Computed values

Compound & Symmetry & System & Method & Remark & Result \\
\hline
Ti2PtRhCu2Al2 & P-4m2, no. 115 & - & DFT-PBEsol & doubtful: the average over energy may be far from the value at the Fermi level itself, and can even change the other way & DOS near E_F (about ±0.2 eV) 0.655 states/eV per atom \\
Tl2VF6 & Fm-3m & -0.8% uniaxial strain along [111] & optB88-vdW & doubtful: the average over energy may be far from the value at the Fermi level itself, and can even change the other way & DOS near E_F (about ±0.2 eV) 0.873 states/eV per atom \\
Sc2AuIn & P4/mmm, no. 123 & under an applied pressure of 1 GPa & BLYP & - & DOS near E_F (about ±0.2 eV) 0.838 states/eV per atom \\
dihafnium silicide & I4/mcm, no. 140 & uniaxial strain ∥ [110]: +2% & rev-vdW-DF2 & - & DOS near E_F (about ±0.2 eV) 0.394 states/eV per atom; strain-induced change in total energy 4.989 meV/atom; stress along the uniaxial loading direction (positive for tension) 4.310 GPa \\